K on Al's site in AlSb in F-43m was studied in r2SCAN+rVV10, where its nearest-neighbor K-Sb distance (charge state 0) equals 3.12 Å, its off-center displacement of K (charge state 0) equals 1.48 Å, its nearest-neighbor K-Sb distance (charge state -1) equals 3.00 Å, its off-center displacement of K (charge state -1) equals 1.35 Å, its nearest-neighbor K-Sb distance (charge state -2) equals 3.00 Å and its off-center displacement of K (charge state -2) equals 1.25 Å.